harmonic transition-state theory on rev-vdW-DF2 gives SiClN(C(CH₃)(NCH(CH₃)₂))(CH(CH₃)₂)* → SiN(C(CH₃)(NCH(CH₃)₂))(CH(CH₃)₂)* + Cl* on Si-terminated NiSi₂(111) (remark: this method missed its lab check on barriers) a log10(k_f/s⁻¹) at 200 °C of 6.7, a log10(k_f/s⁻¹) at 300 °C of 7.8, a log10(k_f/s⁻¹) at 400 °C of 8.5 and a 300 °C reverse rate constant per site at unit coverages, log10(k/s⁻¹) of 5.7. r2SCAN+rVV10 predicts that a van der Waals stack of 3 WS₂ monolayers in AbA/BcB/AbA registry (notation starts at the bottom, capitals mark anions, charge added by symmetric dual gating, carriers thermalized at 300 K, structure kept fixed) (remark: not checked against measurements; rough if the carriers fill a light pocket) has a Fermi level relative to the valence band maximum at a hole density of 3×10¹³ cm⁻² of -94 meV, a Fermi level relative to the valence band maximum at a hole density of 1×10¹³ cm⁻² of -21 meV, a Fermi level relative to the valence band maximum at a hole density of 0.3×10¹³ cm⁻² of 22 meV, a μ − E_CBM at an areal electron density of 0.3×10¹³ cm⁻² of -62 meV, a μ − E_CBM at an areal electron density of 1×10¹³ cm⁻² of -25 meV and a μ − E_CBM at an areal electron density of 3×10¹³ cm⁻² of 16 meV. RPBE//r2SCAN+rVV10 gives the reaction In(CH3)3(g) → In(CH3)2* + CH3* (dissociative adsorption) at two bonded surface atoms (bare Si and bare Si) on otherwise H-terminated Si(110) (surface cell area 1.25 nm²) (remark: not checked against measurements) a binding energy before reaction (negative if bound) of 0.06 eV and a reaction energy ΔE, separated reactants → product of -2.04 eV. ωB97M(2)//PBE0-D3(BJ) predicts that the gas-phase reaction In(NH2)(NMe2)2 → In(NH2)(NMe2) + NMe2 (remark: not checked against measurements) has a bond dissociation enthalpy (BDE) at 298 K of 242.1 kJ/mol. r2SCAN+rVV10 predicts that the band of the torsion of OH bonded to Hf (one mode per cell) at the reacting site before the step O-H* + ZnEt2 → O-ZnEt* + C2H6 on (-111) facet of monoclinic HfO₂ hydroxylated to 2.3 terminal and 2.3 bridging OH sites per nm² (1.3 nm² supercell) (remark: not checked against measurements) has an infrared intensity I_⊥ (per cell, field perpendicular to the surface plane) of 51 km/mol. G0W0@r2SCAN + r2SCAN relaxation energies predicts that the point defect P_Y in cubic Y₂O₃ (Wyckoff position 24d, coordinated by 6 O at an average distance of 2.28 Å) (remark: the host's gap may be too narrow; not converged with the cell's size; not checked against measurements) has an E(+2/0) - E_VBM of 4.00 eV. HISS predicts that the F_O defect in a-In-Zn-O (In/Zn = 2/1) (O site with original O–In bond lengths of 2.05, 2.10, 2.20 and 2.34 Å, E_F at the CBM, referenced to ½F₂ and ½O₂) (remark: a learned potential made the glass; not checked against measurements; one site in one model) has an E_form, charge state +1 of -1.87 eV. LAK on r2SCAN geometries gives Ga-doped In₂O₃ (Ia-3, 6.25% of In sites substituted, 1.9×10²¹ cm⁻³) (ordered array of neutral impurities, 6 nearest-neighbor O, pure host's r2SCAN lattice, local symmetry -3, spin-orbit coupling neglected) (remark: not checked against measurements; another form is close in energy, and other methods may prefer it) a doped-to-undoped conduction band velocity ratio at the filling level for one electron per dopant, corrected for supercell band folding of 0.99, a retained spectral weight (unfolded conduction band, at the level for 1 electron/dopant) of 99 %, a Ga-projected weight of the conduction band at the E_F expected for one electron per dopant of 2.3 % and a site-projected conduction-band weight (replaced atom, before doping, at the level reached with one electron per dopant) of 3.5 %. transition-state theory on r2SCAN+rVV10 predicts that the reaction N-H* + MoO2Cl2 → N-MoO2Cl* + HCl at a full inhibitor layer of CF3C2H4SH (bound by CF3C2H4SH + NH2* → C3H4SF3* + NH3; 3.4 per nm²), less one molecule per cell, on a-Si₃N₄ with 4.3 NH₂/nm² and 4.3 NH/nm² (cell footprint 1.16 nm², gas pressure set to 10 Pa) (remark: not checked against measurements; its edge-sharing tetrahedra may be unusually reactive; one patch of a glass that a learned potential made; the reference layer relaxed to a lower form; the slab has a lower form; with estimated vibrations) has an Arrhenius activation energy of the gaseous product's desorption step, 400 °C of 0.48 eV, a log10 of the prefactor of desorption of the gaseous product in s⁻¹ at 400 °C of 16.0 and a log10(k_des/s⁻¹) of the gaseous product at 400 °C of 12.4. DFT-r2SCAN predicts that cubic CaF₂ (Fm-3m, No. 225) (CaF2-type, under pure shear stress on (001) along [100]) has a stored elastic energy under 21% shear deformation of 64.9 meV per atom. ωB97M-V//ωB97X-D3(BJ) gives the gas-phase fragmentation of ZrH⁺ to H⁺ and neutral Zr (remark: not checked against measurements; an atom's spin-orbit lowering may be too small) an E_diss at 0 K of 9.53 eV. scalar-relativistic r2SCAN predicts that the V + Ru system (two neutral atoms in free space) (unrestricted formalism, lowest electronic state obtained) has a net number of unpaired spins at a separation of 0.6 Å of 3, a net number of unpaired spins at a separation of 0.7 Å of 1, a net number of unpaired spins at a separation of 0.8 Å of 1, a net number of unpaired spins at a separation of 0.9 Å of 1, a net number of unpaired spins at a separation of 1 Å of 1 and a net number of unpaired spins at a separation of 1.1 Å of 1. harmonic transition-state theory on rev-vdW-DF2 predicts that direct dissociation of CF* to adsorbed C and adsorbed F over Ir(111) (remark: this method missed its lab check on barriers) has a log10(k_f/s⁻¹) at 200 °C of -3.4, a log10(k_f/s⁻¹) at 300 °C of -0.5, a log10(k_f/s⁻¹) at 400 °C of 1.5 and a 300 °C reverse rate constant per site at unit coverages, log10(k/s⁻¹) of 4.2. r2SCAN+rVV10 predicts that a short-circuited thin-film capacitor of (001)-oriented P4mm BaTiO₃ contacted by the RuO₂ planes of two SrRuO₃(001) electrodes (21 cation planes thick, ending in BaO, cubic perovskite SrRuO3 strained to fit the film, abrupt single-domain model, planes counted from the interface that the polarization points away from) (remark: not checked against measurements) has a polar cation–anion off-centring along the film normal in cation layer 1 of 0.05 angstrom, a polar cation–anion off-centring along the film normal in cation layer 2 of 0.09 angstrom, a polar cation–anion off-centring along the film normal in cation layer 3 of 0.08 angstrom, a polar cation–anion off-centring along the film normal in cation layer 4 of 0.10 angstrom, a polar cation–anion off-centring along the film normal in cation layer 5 of 0.08 angstrom and a polar cation–anion off-centring along the film normal in cation layer 6 of 0.10 angstrom. r2SCAN + T-matrix and Boltzmann transport gives the point defect Fe_Zn in rhombohedral ZnInGaO₄ (R3m, No. 160) (ordered host, defect charge +2, spin moment 4 μ_B per defect, carrier scattering of phonons omitted, defect density 1E20/cm³, direction-averaged) (remark: this method missed its lab check on dopants that give free carriers; the defect's scattering is probably a little low; leaves out scattering by the defect's spin or reorientation; the real, disordered material conducts heat much less well; probably a little high, from the phonon mesh) a phonon thermal conductivity degradation (T = 300 K) of 16 % and a 1/κ_defective − 1/κ_pristine at 300 K of 7.5 m K/kW. HSE06-D3(BJ)//r2SCAN+rVV10 predicts that the reaction O-H* + MoCl5 → O-MoCl4* + HCl at a full inhibitor layer of (dimethylamino)trimethylsilane (bound by SiMe3(NMe2) + H* → SiC3H9* + C2H7N; 3.0 per nm²), less one molecule per cell, on hydroxylated m-ZrO₂(-111) slab carrying 4.5 bridging OH per nm² (1.33 nm² surface unit cell) (remark: not checked against measurements; from a constrained structure, not a true saddle) has a transition-state energy relative to the separated reactants of -2.01 eV, an activation barrier from the adsorbed state of 0.32 eV and a ΔE_TS = E_TS(with inhibitor) − E_TS(without inhibitor), best site on each surface of 0.43 eV.